DFT results

crystal; theory; activation energy E_a (reference: reactants adsorbed separately) [eV]
Rh(CH2CHCH2)* + O* -> Rh(CH2CHCH)* + OH* on Rh (100); RPBE//rev-vdW-DF2; 0.92